Calculated properties

Formula, Symmetry, System, Functional, Result
Nb2Pt3, Immm, -, PET-MAD-S 1.6 (machine-learned potential), volume 16.1 Å³/atom
WMoAs₂Br₂, P3m1, +2% (0001) biaxial strain, DFT (LDA), "hole mass (harmonic mean over directions) 2.410 m_e; energy relative to the unstrained cell 9.178 meV/atom; mean in-plane stress, positive in tension 3.814 GPa"